First-principles data

According to HSE06 hybrid DFT, ordered Hg0.75Zn0.25I (P-1) has a calculated band gap Eg of 2.0 eV.
At the DD-r2SCANH with spin-orbit coupling level, LiTl2AlF6 (Fm-3m) shows a calculated band gap Eg of 6.8 eV.